Computed values

Q: What does DFT-r2SCAN give for the (100) surface of ScV3O9 in P21/m?
A: The ionization potential is 8.2 eV.

Task: estimate the DFT-r2SCAN result for the (112̄3) AgAsSe₂ surface in R3̄m.
Answer: ionization potential 5.1 eV